First-principles data

| formula | system | functional | remark | final-state energy relative to the isolated neutral dangling bond and gas-phase HF [eV] |
|---|---|---|---|---|
| a Si dangling bond (backed by two N and one O) near the interface of Si2N2O on Si(001) | 3.4 Å into the amorphous Si2N2O from interface 2, total charge 0, reaction: Si• + HF → Si-F + H | HISS | one path at one site in one model; the released atom ends up bonded, not free; an end point may not be fully relaxed; not checked against measurements | -0.92 |